Computed values

With PBEsol ΔSCF on r2SCAN geometries, we obtain for Ag on Cd's site next to a vacancy of Te in zinc-blende CdTe (space group F-43m) (charge +1, atom: Te with 1 Ag at 2.71 Å and 3 Cd at 2.80 to 2.82 Å, 2.7 Å from the defect) (remark: such values missed their lab check, which had only other elements) a Te 3d binding energy shift with respect to the pristine bulk of 0.05 eV.